Simulation summary

TiW (111) [bcc (111)] on a ZrSe2 (0001) substrate by r2SCAN+rVV10 (remark: this method failed a lab check: work of separation) → work of interfacial separation 2.33 J m⁻²